First-principles data

Calculations on the recoil ejection of HfBr from the surface of hydroxylated monoclinic HfO2(001), with 7.6 bridging OH per nm², then modified (OH replaced by Br: 0.9 per nm²) (kick along the outward normal to the group HfBr as a whole, which has 6 Hf-O bonds to the surface and whose Hf lies 2.44 Å below the highest atom, 1.06 nm² cell at 0 K, one trajectory after a recoil of 17.0 eV) with r²SCAN molecular dynamics (remark: may be off, as the trajectory didn't conserve energy well) yield an angle of its flight from the normal (as the HfBr(OH)3 comes clear) of 33 degrees, a kinetic energy of its lateral motion (as the HfBr(OH)3 comes clear) of 0.57 eV, a kinetic energy of its rotation and vibration (as the HfBr(OH)3 comes clear) of 1.92 eV, a kinetic energy of the slab (as the HfBr(OH)3 comes clear) of 2.85 eV and a largest displacement in the slab (as the HfBr(OH)3 comes clear) of 2.06 Å.